Computed values

Compound, Symmetry, System, Method, Remark, Result
Sc2MgO, R-3m, He_i, r2SCAN meta-GGA, -, E_bind (single He interstitial) -1.87 eV; effective volume of one added helium atom 5.8 Å^3; change in total magnetic moment of the cell on adding one He atom 0.00 Bohr magnetons
Th2Ru12As7, P-6, interstitial He, r2SCAN meta-GGA, in a cell of 42 atoms, E_bind (single He interstitial) -2.95 eV; effective volume of one added helium atom 5.7 Å^3
La2MgNbO6, P21/c, He_i, r2SCAN meta-GGA, -, E_bind (single He interstitial) -1.80 eV; effective volume of one added helium atom 6.0 Å^3; change in total magnetic moment of the cell on adding one He atom 0.00 Bohr magnetons
alpha-elemental iron, -, He_i, r2SCAN meta-GGA, -, E_bind (single He interstitial) -4.09 eV; effective volume of one added helium atom 5.5 Å^3; change in total magnetic moment of the cell on adding one He atom 0.67 Bohr magnetons